With r2SCAN+U, we obtain for TlMo3O8 (thallium molybdenum oxide) [#12] an electric field gradient (EFG) Vzz at thallium nuclei of -8.93 ×10²¹ V/m² and an electric field gradient asymmetry η at the thallium nucleus of 0.04.
Calculations on intermetallic ZrMoCr4 [#216] with DFT (r2SCAN) yield an electric field gradient (EFG) Vzz at zirconium nuclei of 0.83 ×10²¹ V/m², an electric field gradient asymmetry η at the zirconium nucleus of 0.57, a magnitude of e²qQ/h at the Zr site of 3.51 MHz, a highest zero-field quadrupole resonance frequency of the Zr nuclei of 0.997 MHz, an electric field gradient (EFG) Vzz at molybdenum nuclei of -1.09 ×10²¹ V/m² and an electric field gradient asymmetry η at the molybdenum nucleus of 0.01.
Calculations on TlScSe2 (thallium scandium selenide) [#194] with r2SCAN+rVV10 yield an electric field gradient (EFG) Vzz at thallium nuclei of -9.05 ×10²¹ V/m², an electric field gradient asymmetry η at the thallium nucleus of 0.00, an electric field gradient (EFG) Vzz at scandium nuclei of -0.051 ×10²¹ V/m², an electric field gradient asymmetry η at the scandium nucleus of 0.00, a magnitude of e²qQ/h at the Sc site of 0.273 MHz and a highest zero-field quadrupole resonance frequency of the Sc nuclei of 0.059 MHz.
With r2SCAN+rVV10, we obtain for Ac2 F1 N1 Te1 [#119] an electric field gradient (EFG) Vzz at actinium nuclei of -31.6 ×10²¹ V/m², an electric field gradient asymmetry η at the actinium nucleus of 0.06, an electric field gradient (EFG) Vzz at nitrogen nuclei of 0.039 ×10²¹ V/m², an electric field gradient asymmetry η at the nitrogen nucleus of 0.00, a magnitude of e²qQ/h at the N site of 0.019 MHz and a highest zero-field quadrupole resonance frequency of the N nuclei of 0.014 MHz.
With DFT (r2SCAN), we obtain for In7Al [Fm-3m] an electric field gradient (EFG) Vzz at aluminum nuclei of 0.00 ×10²¹ V/m².
With DFT (r2SCAN), we obtain for CsPaWO6 (cesium protactinium tungsten oxide) [#74] an electric field gradient (EFG) Vzz at tungsten nuclei of 10.8 ×10²¹ V/m² and an electric field gradient asymmetry η at the tungsten nucleus of 0.08.
Calculations on YCuMgSe3 (yttrium copper magnesium selenide) [#63] with DFT (r2SCAN) yield an electric field gradient (EFG) Vzz at magnesium nuclei of -0.67 ×10²¹ V/m², an electric field gradient asymmetry η at the magnesium nucleus of 0.11, a magnitude of e²qQ/h at the Mg site of 3.23 MHz and a highest zero-field quadrupole resonance frequency of the Mg nuclei of 0.967 MHz.
With DFT (r2SCAN), we obtain for EuSnF7 (europium tin fluoride) [#4] an electric field gradient (EFG) Vzz at tin nuclei of -2.04 ×10²¹ V/m² and an electric field gradient asymmetry η at the tin nucleus of 0.86.
With DFT (r2SCAN), we obtain for intermetallic BaCa2LaRh [#123] an electric field gradient (EFG) Vzz at barium nuclei of -0.21 ×10²¹ V/m², an electric field gradient asymmetry η at the barium nucleus of 0.00, a magnitude of e²qQ/h at the Ba site of 1.22 MHz, a highest zero-field quadrupole resonance frequency of the Ba nuclei of 0.609 MHz, an electric field gradient (EFG) Vzz at calcium nuclei of -5.15 ×10²¹ V/m² and an electric field gradient asymmetry η at the calcium nucleus of 0.07.
Calculations on VPt5P (vanadium platinum phosphide) [#123] with DFT (r2SCAN) yield an electric field gradient (EFG) Vzz at vanadium nuclei of 1.93 ×10²¹ V/m², an electric field gradient asymmetry η at the vanadium nucleus of 0.00, a magnitude of e²qQ/h at the V site of 2.43 MHz, a highest zero-field quadrupole resonance frequency of the V nuclei of 0.520 MHz, an electric field gradient (EFG) Vzz at phosphorus nuclei of 1.49 ×10²¹ V/m² and an electric field gradient asymmetry η at the phosphorus nucleus of 0.00.
With DFT (r2SCAN), we obtain for RhPt [R-3m] an electric field gradient (EFG) Vzz at rhodium nuclei of -2.02 ×10²¹ V/m² and an electric field gradient asymmetry η at the rhodium nucleus of 0.00.
With DFT (r2SCAN), we obtain for Ag2 S3 Se1 [#9] an electric field gradient (EFG) Vzz at selenium nuclei of -26.7 ×10²¹ V/m² and an electric field gradient asymmetry η at the selenium nucleus of 0.07.